| Crystal | Symmetry | System | Method | Rise of the phonon-limited resistivity with temperature at 300 K in r2SCAN, with any correction for spin-orbit coupling [% per K] |
|---|---|---|---|---|
| CaAu2Si2 | I4/mmm | - | Ziman's formula (on r2SCAN's electron-phonon coupling, with PBEsol's spin-orbit correction) | 0.361 |
| TlPb | P4/mmm | spin-orbit: if heavy | Ziman's formula (on r2SCAN's electron-phonon coupling, with PBEsol's spin-orbit correction) | 0.335 |